r2SCAN run on LaRuGe3 in I4mm, As substituting for Ge (5-fold site), 1 in 15 finished: density of states within about 0.4 eV of the Fermi energy = 0.377 states/eV per atom
HSE06 run on La3Rh4Ga2 in C2/m, neutral point defect Rh_{Ga}, 27-atom cell finished: density of states within about 0.4 eV of the Fermi energy = 0.491 states/eV per atom
PBEsol run on Ba3Sc2O7 in I4/mmm, neutral point defect V_{O} (site 3 of 3), 24-atom cell finished: density of states within about 0.4 eV of the Fermi energy = 0.702 states/eV per atom
r2SCAN run on Zr6MnSn2 in P-62m, neutral point defect V_{Zr} (13-fold site), 27-atom cell finished: density of states within about 0.4 eV of the Fermi energy = 0.970 states/eV per atom